DFT results

rSCAN predicts that MgCdSe2O8 [C2/m] (remark: doubtful: it includes the strain energy of another functional's geometry) has an energy relative to the composition-weighted average of MgSeO4 and CdSeO4 in their Cmcm forms of -5.066 meV/atom.